First-principles data

* cubic Si in Fd-3m, (111)[11-2] shear with a fixed superimposed hydrostatic pressure of 4 GPa, other stresses relaxed to their hydrostatic values, stress and strain in excess of the hydrostatic preload: DFT-PBEsol true shear stress at a shear strain of 1.4% 0.73 GPa, true shear stress at a shear strain of 3.5% 1.77 GPa, true shear stress at a shear strain of 7% 3.23 GPa, true shear stress at a shear strain of 10.5% 4.31 GPa, true shear stress at a shear strain of 14% 5.04 GPa, true shear stress at a shear strain of 17.5% 5.59 GPa
* AlN in P63mc, ordered alloy with Sc on 1 of 8 Al sites, wurtzite structure, neutral Al7ScN8 cell of symmetry P3m1, in shear on (10-10) along [-12-10], other stresses relaxed: DFT-PBEsol true shear stress at a shear strain of 1.4% 1.38 GPa, true shear stress at a shear strain of 3.5% 3.39 GPa, true shear stress at a shear strain of 7% 6.45 GPa, true shear stress at a shear strain of 10.5% 8.94 GPa, true shear stress at a shear strain of 14% 10.7 GPa, true shear stress at a shear strain of 17.5% 11.6 GPa